Simulation summary

crystal, symmetry, case, theory, remark, result
Si, Fd-3m, "Pb substituting for Si at the 30° Shockley partial, Burgers vector 1/6⟨112⟩, line along ⟨110⟩, glide plane (111), core structure: glide set, with its core atoms paired along the line, one defect per 15.4 Å of line", DFT (r2SCAN), -, "distance from Pb to its nearest atom (in the bulk, charge 0) 2.58 Å; Löwdin charge of Pb (in the bulk, charge 0) 0.08 e; relaxation volume (in the bulk, charge 0) 14.3 Å³"
Pb interstitial in a-Si3N4, -, "net charge +2, mean of per-cell minimum-energy sites", DFT (r2SCAN), this method missed its lab check; a learned potential made the glass; the guest binds to a flaw of the glass in some cells, distance from Pb to its nearest atom 2.33 Å
Pb interstitial in a-InGaZnO4, -, "net charge +3, mean of per-cell minimum-energy sites", DFT (r2SCAN), this method missed its lab check; a learned potential made the glass, distance from Pb to its nearest atom 2.17 Å